orthorhombic In4RhPr (Cmcm), (150) slab; r2SCAN+rVV10; work function φ: 3.95 eV
monoclinic osmium digermanide (OsGe2) (C2/m), (111) slab; r2SCAN; work function φ: 4.84 eV
Mg3Au2Zn (Cmmm), (131) surface; r2SCAN; work function φ: 3.98 eV
tetragonal Ga3Co (P42/mnm), (111) slab, spin-restricted; r2SCAN; work function φ: 4.30 eV